formula  space group  case  functional  remark  result
alpha-quartz silicon(IV) oxide  -  $\mathrm{H_{i}}$-$\mathrm{v_{O}}$, charge 0, spin 1/2, about C1 symmetry, nucleus: O with 2 Si at 1.62 to 1.63 Å, 1.63 Å from the atom with the most spin  r2SCAN on HSE06 geometries  this charge is never the stable one; in a test radical the isotropic part was over 25% off the all-electron value  isotropic hyperfine interaction with the oxygen-17 nucleus -57.3 MHz; oxygen-17 anisotropic hyperfine constant b, defined by A∥ = a + 2b -11.5 MHz
magnesium- and hafnium-codoped wurtzite Al$_{0.75}$Sc$_{0.25}$N, with 2.08% and 2.08% of cation sites occupied, respectively  -  cell and ions relaxed to zero stress, one Al$_{34}$Sc$_{12}$HfMgN$_{48}$ SQS cell, single ferroelectric domain  HSE06  the same calculation in r2SCAN+rVV10 missed its lab check  d$_{33}$ 15.9 pm/V; d$_{31}$ -5.8 pm/V; d$_{15}$ -2.6 pm/V; substrate-clamped piezoelectric response d33,f along c 9.54 pm/V
Si(001) surface with a 2×1 surface unit cell and Cl termination  -  neutral C atom on Si's site, cell cross-section 2.36 nm² parallel to the surface  HSE06-D3(BJ)//r2SCAN+rVV10  r2SCAN+rVV10 missed its lab check  ΔE$_{seg}$ (L9 → L1, surface layer), <0 favourable 0.77 eV; ΔE(9→2), negative when favorable -0.53 eV; third-layer segregation energy between the dimer rows, referenced to the ninth layer, negative if favourable 0.41 eV; segregation energy from the ninth to the third atomic layer (under a dimer row), negative if favourable -0.49 eV; segregation energy from the ninth to the fourth atomic layer (between the dimer rows), negative if favourable 0.28 eV; energy change on moving the atom from the ninth to the fourth layer, beneath a dimer row -0.44 eV
ordered Hf$_{0.5}$Zr$_{0.5}$O$_{2}$  P2$_{1}$, monoclinic  point defect $\mathrm{Ga_{Hf}}$, chemically ordered alloy  DD-RSH-CAM  this charge state isn't settled  nearest-neighbor Ga-O distance (charge state +1) 1.86 Å; distance of the Ga atom from the lattice site, charge +1 0.40 Å; nearest-neighbor Ga-O distance (charge state -1) 1.94 Å; distance of the Ga atom from the lattice site, charge -1 0.21 Å; nearest-neighbor Ga-O distance (charge state -3) 2.13 Å; distance of the Ga atom from the lattice site, charge -3 0.17 Å
gaseous SiCl4(NHMe2)  -  name: tetrachloro(dimethylamine)silicon  ωB97M-V without VV10//ωB97X-D3(BJ)  -  μ$_{tot}$ 6.43 D
gas-phase reaction MgCpI → MgCp + I  -  -  ωB97M-V//PBE0-D3(BJ)  not checked against measurements  BDE_298 342.7 kJ/mol; ΔG (298 K, 1 bar) 306 kJ/mol; ΔG (500 K, 1 bar) 279 kJ/mol; ΔG (700 K, 1 bar) 252 kJ/mol
MgO  Fm-3m  P on Mg's site, charge +3, no free-carrier scattering, 1e20 defects/cm³  r2SCAN + T-matrix and Boltzmann transport  this method missed its lab check on dopants that give free carriers; the defect's scattering is probably a little low  lattice thermal conductivity κ$_{L}$ at 200 K 64.3 W/m·K; lattice thermal conductivity κ$_{L}$ at 400 K 31.8 W/m·K; lattice thermal conductivity κ$_{L}$ at 600 K 21.0 W/m·K
GaAs(110), with one OH on each top Ga and one H on each top As  -  etch step *Ga + *OH + HBr(g) → *Ga-Br + H2O(g) (HBr turning OH into H2O), simulation cell with a 1.35 nm² cross-section parallel to the surface  rev-vdW-DF2//r2SCAN+rVV10  not checked against measurements; the surface is metastable, as it has a lower form  reaction energy from the separated reactants to the separated products -0.92 eV; energy of the adsorbed products relative to the separated reactants, before desorption -1.40 eV; desorption energy of the product molecule 0.48 eV